Computed values

r²SCAN+rVV10//rev-vdW-DF2 gives the reaction Pt(CH3)3(Cp)* + H* → Pt(CH3)3* + CpH* on Pt(111) (remark: this method puts whole depositions too far uphill) a reaction energy relative to isolated adsorbed species, without coadsorbate interactions of -2.42 eV.
HSE06 on r²SCAN geometries gives an O atom (bonded to 2 Ga and 1 Zn; 3.61 Å from the defect) at an O vacancy (charge 0; the missing O was bonded to 1 Ga and 3 Zn; nearest metals Ga at 1.4 Å, Zn at 2.0 Å, Zn at 2.4 Å, Zn at 2.5 Å and Ga at 3.4 Å) in amorphous oxide of Ga and Zn in the atomic ratio 1:2 (remark: such values missed their lab check; a learned potential made the glass; includes a lasting rearrangement of the glass) a ¹⁷O quadrupolar coupling constant C_Q of 6.09 MHz.
r²SCAN ΔSCF on r²SCAN+rVV10 geometries gives a Cl atom (bonded to Si; one of 2 alike) of intact adsorbed SiH2Cl2 on β-Si3N4(10-10) with 4.5 NH2 and 4.5 NH per nm² (coverage 0.76 per nm²) (remark: its lab check passed, but had no case like this) an E_B(Cl 2p3/2) (adsorbate-free surface E_vac = 0, calibrated to one experimental line) of 202.20 eV.
HISS gives near-interface V_O, SiO2 on Si-strained Si0.5Ge0.5(001) (4.2 Å deep in the a-SiO2 layer measured from interface 1, bonded to 2 Si) (remark: one site in one model; shallow levels aren't counted) a stable charge state across the Si0.5Ge0.5 band gap of 0.00 e.
r2SCAN predicts that an In atom (bonded to 6 O; 2.70 Å from the defect) at an O vacancy holding one H (charge -1; as H on metal; the missing O was bonded to 1 In and 2 Ga; nearest metals Ga at 1.5 Å, In at 1.6 Å, Ga at 2.3 Å, Ga at 3.3 Å and In at 3.4 Å) in amorphous oxide of In and Ga in the atomic ratio 1:2 (remark: such values missed their lab check, which had only other elements; a learned potential made the glass; metals trap two of the electrons, and in HSE06 such forms are almost never as stable as charge +1) has an indium-115 quadrupolar coupling C_Q of -203 MHz and an EFG asymmetry parameter η of 0.76.
rev-vdW-DF2 predicts that SiH adsorbed on Si-terminated Mo3Si(110) precovered with 8.9 C per nm² (1.35 nm² cell) (remark: the surface itself rearranges; the layer rearranges into a higher form than its reference, and a lower one may exist; may include a further rebuilding of the surface) has a nearest-neighbour distance from adsorbate Si to surface Si of 2.36 angstrom, a minimum adsorbate–surface Si–Mo distance of 2.53 angstrom and a Si-H bond length of the adsorbed species of 1.51 angstrom.
harmonic transition-state theory on rev-vdW-DF2 gives the reaction Al(N(CH3)2)2(Me-amd)* → Al(N(CH3)2)(Me-amd)* + N(CH3)2* on Al/Cu-terminated θ-CuAl2(101) (Me-amd: N,N'-dimethylacetamidinate) (remark: this method missed its lab check on barriers) a base-10 logarithm of the forward reaction rate constant in s⁻¹ at 200 °C of 9.5, a base-10 logarithm of the forward reaction rate constant in s⁻¹ at 300 °C of 10.6, a base-10 logarithm of the forward reaction rate constant in s⁻¹ at 400 °C of 11.4, a log₁₀(k_−1/s⁻¹), reverse step, per site with θ = 1 for each reacting adsorbate, T = 300 °C of 4.6 and a log10 of the reactive sticking probability at 300 °C of 0.0.
r²SCAN-D4/SMD//B3LYP-D4 with 12 explicit outer waters gives the conversion of [Hf(OH)4(H2O)2] to [Hf(C7H4O3)(OH)2(H2O)3] in water with uptake of C7H6O3 and release of H2O (ligand, in any protonation state: salicylate) (remark: not checked against measurements, and ωB97M-V/SMD's mean absolute error on binding constants is 2.5 log units) a base-10 logarithm of the equilibrium constant at 25 °C of 5.6.